First-principles data

The H-Na pair (H$_{i}$–Na$_{Zn}$) in zinc-blende ZnS (F$\bar{4}$3m) (C3v-symmetric defect, net charge 0) was studied in RPBE at r2SCAN's lattice, where its H–S bond length at the defect (64-site supercell, single k-point) equals 1.357 angstrom and its mean Na–S distance over 3 neighbors of the defect Na atom in a 64-site cell with one k-point equals 2.525 angstrom.